DFT results

Q: What does r2SCAN+rVV10 give for the band of the rock of NH2 bonded to two Si (one mode per cell) at the reacting site after the step N-H* + MoCl5 → N-MoCl4* + HCl on β-Si3N4(0001) with NH2 and NH coverages of 6.0 and 6.0 nm⁻² (1.5 nm² cell) (remark: not checked against measurements; the product may have lower forms; less sure, as it couples to atoms that were held)?
A: The out-of-plane IR intensity per cell is 3.0 km/mol.

Task: estimate the PBEsol result for the band of the Mo-N stretch of N bonded to C and Mo (mixed with the rock of CH3 bonded to C; C-N stretch of N bonded to C and Mo; one mode per cell) at the reacting site after the step O-H* + Mo(NtBu)2(NMe2)2 → O-Mo(NtBu)2(NMe2)* + HNMe2 on SiO2(101) (α-cristobalite, 4.9 single silanols/nm²) (1.6 nm² cell) (remark: not checked against measurements; the product may have lower forms).
Answer: out-of-plane IR intensity per cell 16 km/mol

Q: What does r2SCAN+rVV10 give for the band of the rock of CH3 bonded to Si (the highest in wavenumber of 3 such; 3 modes per cell) at the reacting site after the step Si-H* + SiMe3(NMe2) → Si-SiMe3* + HNMe2 on H–Si(100)(2×1) with one Si–H bond per dimer atom (1.2 nm² cell) (remark: not checked against measurements; this method's intensities are noisy on Si and Ge, and weak ones by twofold or more; the product may have lower forms)?
A: The out-of-plane IR intensity per cell is 73 km/mol.

Q: What does PBEsol give for the band of the bend of OH bonded to two Hf (the higher in wavenumber of 2 such; 2 modes per cell) at the reacting site before the step O-H* + SiMe3(NMe2) → O-SiMe3* + HNMe2 on hydroxylated m-HfO2(-111) with 2.3 terminal and 2.3 bridging OH groups per nm² (1.3 nm² cell) (remark: not checked against measurements; rough, from few k-points)?
A: The total in-plane IR intensity per cell (both components added) is 210 km/mol.

Q: What does PBEsol give for the band of the rock of CH3 bonded to Si (mixed with the bend of OH bonded to two Al; the higher in wavenumber of 2 such; 4 modes per cell) at the reacting site after the step O-H* + SiMe2(NMe2)2 → O-SiMe2(NMe2)* + HNMe2 on α-Al2O3(0001) (hydroxylated, bridging OH: 15.3 nm⁻²) (1.4 nm² cell) (remark: not checked against measurements; the product may have lower forms)?
A: The out-of-plane IR intensity per cell is 17 km/mol.